We ran ωB97X-D3(BJ) on the reactant-side complex on the gas-phase pathway from Si(OCH3)3(CH2CH2CH3) + cyclo[NHSiH2NHSiH2] to Si(OCH3)2(CH2CH2CH3)(NHSiH2NHSiH2OCH3) (singlet; second reactant: a molecular model of a silazane ring of two Si; surface modeled: silicon nitride) and found that its Si-O distance (bond that the reaction forms) is 2.79 Å and its Si-O Mayer bond order (bond that the reaction forms) is 0.05.
When TS2 for Si–O cleavage in SiF3-OSi(OH)3 (SiO2 cluster model) by F⁻ in water (2 further explicit waters, etchant at 1 mol/L, associative path; at this point: Si-O forms) is calculated with B3LYP-D4/C-PCM, the Si-O distance (bond to the leaving group) is 1.665 Å, the magnitude of the imaginary frequency is 71 cm-1, the Si-O distance (forming bond) is 2.847 Å and the angle between the forming bond and the bond to the leaving group is 79 degrees.
We ran B3LYP-D4/C-PCM on TS2 for H3O⁺-promoted hydrolytic cleavage of the Si–O bond of SiH2(GeH3)–OH, a cluster model of SiGe, in water (3 further explicit waters, etchant at 1 mol/L, associative path; at this point: Si-O breaks and H transfer) and found that its Si-O distance (bond to the leaving group) is 2.578 Å and its magnitude of the imaginary frequency is 424 cm-1.
We ran B3LYP-D4/C-PCM on the third intermediate in the aqueous cleavage of the Si-O bond of Si(OH)3-OSi(CH3)3 (a cluster model of a silylated oxide or low-k film) by HF with H3O⁺ (3 further explicit waters, etchant at 1 mol/L, its parts already together, associative path; at this point: adduct) and found that its Si-O distance (bond to the leaving group) is 1.871 Å, its Si-F distance (new bond) is 1.700 Å and its angle between the new bond and the bond to the leaving group is 178 degrees.
When the second transition state for cleavage of the Si–O bond in the SiO2 cluster model Si(OH)2F-OSi(OH)3 by HF2⁻ in water (1 further explicit water, etchant at 1 mol/L, associative path; at this point: Si-O breaks and H transfer) is calculated with B3LYP-D4/C-PCM, the Si-O distance (bond to the leaving group) is 1.987 Å and the magnitude of the imaginary frequency is 139 cm-1.
When the second intermediate in Si–O bond cleavage of Si(OSiH3)F2-OSiH3 (SiO2 cluster model) by H3PO4 in water (2 further explicit waters, etchant at 1 mol/L, associative path; at this point: adduct) is calculated with B3LYP-D4/C-PCM, the Si-O distance (bond to the leaving group) is 1.867 Å.
When the intermediate in the aqueous cleavage of the Si-O bond of Si(NH2)(OH)2-OSiH3 (a cluster model of silicon oxynitride) by water (helped by NH3) (3 further explicit waters, etchant at 1 mol/L, associative path; at this point: adduct) is calculated with B3LYP-D4/C-PCM, the Si-O distance (bond to the leaving group) is 1.761 Å.
We ran B3LYP-D4/C-PCM on the transition state in the aqueous cleavage of the Si-O bond of Si(GeH3)3-OH (a cluster model of SiGe) by H3PO4 (3 further explicit waters, etchant at 1 mol/L, direct path with no adduct; at this point: Si-O forms, Si-O breaks and H transfer) and found that its Si-O distance (bond to the leaving group) is 1.829 Å, its magnitude of the imaginary frequency is 386 cm-1, its Si-O distance (forming bond) is 2.223 Å and its angle between the forming bond and the bond to the leaving group is 178 degrees.
When the third transition state in the aqueous cleavage of the Si-O bond of Si(OH)3-OH by water (helped by NH3) (3 further explicit waters, etchant at 1 mol/L, associative path; at this point: H transfer) is calculated with B3LYP-D4/C-PCM, the Si-O distance (bond to the leaving group) is 1.843 Å and the magnitude of the imaginary frequency is 587 cm-1.
When the second intermediate along the reaction coordinate for Si–O cleavage by HF2⁻ in water (SiO2 modeled as a Si(OSiH3)F2-OSiH3 cluster) (1 further explicit water, etchant at 1 mol/L, associative path; at this point: adduct) is calculated with B3LYP-D4/C-PCM, the Si-O distance (bond to the leaving group) is 1.755 Å.
We ran B3LYP-D4/C-PCM on the second transition state in the aqueous cleavage of the Si-O bond of Si(OSiH3)(OH)F-OSiH3 (a cluster model of SiO2) by HF2⁻ with NH4⁺ (3 further explicit waters, etchant at 1 mol/L, its parts already together, associative path; at this point: H transfer) (remark: the vibrations don't confirm a saddle) and found that its Si-O distance (bond to the leaving group) is 1.836 Å and its magnitude of the imaginary frequency is 7 cm-1.
When the first intermediate of Si-O bond rupture in Si(OH)F2-OSi(OH)3 (cluster representation of SiO2) by OH⁻ and N(CH3)4⁺ in water (3 further explicit waters, etchant at 1 mol/L, its parts already together, associative path; at this point: adduct) is calculated with B3LYP-D4/C-PCM, the Si-O distance (bond to the leaving group) is 1.634 Å.
We ran B3LYP-D4/C-PCM on the second transition state in the aqueous cleavage of the Si-O bond of Si(OSiH3)F2-OSiH3 (a cluster model of SiO2) by H3PO4 (4 further explicit waters, etchant at 1 mol/L, associative path; at this point: H transfer) and found that its Si-O distance (bond to the leaving group) is 1.816 Å and its magnitude of the imaginary frequency is 498 cm-1.
When the second transition state in the aqueous cleavage of the Si-O bond of Si(CH3)2-O in the ring Si(CH3)2O(SiH2O) (a cluster model of a low-k organosilicate) by water (helped by H3PO4) (3 further explicit waters, etchant at 1 mol/L, associative path; at this point: Si-O breaks and 2 H transfers) is calculated with B3LYP-D4/C-PCM, the Si-O distance (bond to the leaving group) is 2.140 Å and the magnitude of the imaginary frequency is 144 cm-1.
When the second transition state in the aqueous cleavage of the Si-O bond of Si(OH)2F-OH by two HF (3 further explicit waters, etchant at 1 mol/L, its parts already together, associative path; at this point: Si-O breaks) is calculated with B3LYP-D4/C-PCM, the Si-O distance (bond to the leaving group) is 2.208 Å and the magnitude of the imaginary frequency is 136 cm-1.
We ran B3LYP-D4/C-PCM on the second transition state in the aqueous cleavage of the Si-O bond of SiH(CH3)2-OSiH3 (a cluster model of a silylated oxide or low-k film) by water (helped by H3PO4) (3 further explicit waters, etchant at 1 mol/L, associative path; at this point: Si-O breaks and H transfer) and found that its Si-O distance (bond to the leaving group) is 2.306 Å and its magnitude of the imaginary frequency is 296 cm-1.
When the second transition state in the aqueous cleavage of the Si-O bond of Si(OH)3-OSi(CH3)3 (a cluster model of a silylated oxide or low-k film) by HF (3 further explicit waters, etchant at 1 mol/L, associative path; at this point: H transfer) is calculated with B3LYP-D4/C-PCM, the Si-O distance (bond to the leaving group) is 1.796 Å and the magnitude of the imaginary frequency is 616 cm-1.
We ran B3LYP-D4/C-PCM on the intermediate in the aqueous cleavage of the Si-O bond of Si(OSiH3)3-OSiH3 (a cluster model of SiO2) by F⁻ with NH4⁺ (3 further explicit waters, etchant at 1 mol/L, its parts already together, associative path; at this point: adduct) and found that its Si-O distance (bond to the leaving group) is 1.761 Å, its Si-F distance (new bond) is 1.741 Å and its angle between the new bond and the bond to the leaving group is 179 degrees.
When the first transition state in the aqueous cleavage of the Si-O bond of Si(OH)3-OGa(OH)2(H2O) (a cluster model of a silicate of Ga) by water (helped by H3PO4) (3 further explicit waters, etchant at 1 mol/L, associative path; at this point: Si-O forms and 2 H transfers) is calculated with B3LYP-D4/C-PCM, the Si-O distance (bond to the leaving group) is 1.701 Å, the magnitude of the imaginary frequency is 615 cm-1, the Si-O distance (forming bond) is 1.872 Å and the angle between the forming bond and the bond to the leaving group is 85 degrees.
We ran B3LYP-D4/C-PCM on the first transition state in the aqueous cleavage of the Si-O bond of Si(OH)3-OSi(NH2)3 (a cluster model of silicon oxynitride) by HF (3 further explicit waters, etchant at 1 mol/L, associative path; at this point: Si-F forms) and found that its Si-O distance (bond to the leaving group) is 1.657 Å, its magnitude of the imaginary frequency is 182 cm-1, its Si-F distance (forming bond) is 2.258 Å and its angle between the forming bond and the bond to the leaving group is 176 degrees.
When the gas-phase protolysis Si(CH3)2(N(CH3)2)(OCH3) + CH3OH → Si(CH3)(N(CH3)2)(OCH3)2 + CH4 is calculated with ωB97X-D3(BJ), the Si-O distance (new bond in the first product) is 1.65 Å, the Si-O Mayer bond order (new bond in the first product) is 1.16, the Hirshfeld charge on the Si in the first product is 0.49 e, the H-C distance (new bond in the second product) is 1.10 Å and the H-C Mayer bond order (new bond in the second product) is 1.00.
We ran B3LYP-D4/C-PCM on the TS2 structure on the Si–O cleavage pathway of Si(OH)F2-OSiH3 (a molecular model of SiO2) reacting with HF in water (4 further explicit waters, etchant at 1 mol/L, associative path; at this point: Si-O breaks and H transfer) and found that its Si-O distance (bond to the leaving group) is 2.494 Å and its magnitude of the imaginary frequency is 91 cm-1.
When the fourth intermediate in the aqueous cleavage of the Si-O bond of SiF3-OSiH3 (a cluster model of SiO2) by OH⁻ (4 further explicit waters, etchant at 1 mol/L, associative path; at this point: adduct) is calculated with B3LYP-D4/C-PCM, the Si-O distance (bond to the leaving group) is 2.013 Å.
We ran B3LYP-D4/C-PCM on the first transition state in the aqueous cleavage of the Si-O bond of Si(CH3)2-O in the ring Si(CH3)2O(SiH2O) (a cluster model of a low-k organosilicate) by H3PO4 (3 further explicit waters, etchant at 1 mol/L, associative path; at this point: Si-O forms) and found that its Si-O distance (bond to the leaving group) is 1.745 Å, its magnitude of the imaginary frequency is 59 cm-1, its Si-O distance (forming bond) is 2.404 Å and its angle between the forming bond and the bond to the leaving group is 80 degrees.